DFT results

* hexagonal boron nitride, hydrogen–oxygen defect pair (H_i–O_N), at the measured lattice, charge +1, spin 1/2, about Cs symmetry, nucleus: B with 1 H at 1.35 Å, 2 N at 1.45 Å and 1 O at 1.55 Å, 1.35 Å from the atom with the most spin: r²SCAN on HSE06 geometries (remark: in a test radical the isotropic part was over 25% off the all-electron value) a_iso(¹¹B) 5.43 MHz, ¹¹B anisotropic hyperfine constant b (A∥ = a + 2b) 12.1 MHz